{"formula": "8-formula-unit SrTiO3 perovskite supercell with 1 Na substituted for Sr and 1 F for O", "case": "lowest-energy configuration found, relaxed to zero stress, space group Cm", "xc": "r2SCAN+rVV10", "remark": "not checked against measurements", "effective coordination number of Na": 10.8, "largest displacement of Na from its ideal site [Å]": 0.07, "mean bond length of Ti [Å]": 1.942, "shortest bond of Ti [Å]": 1.868, "effective coordination number of Ti": 5.8, "largest displacement of Ti from its ideal site [Å]": 0.14}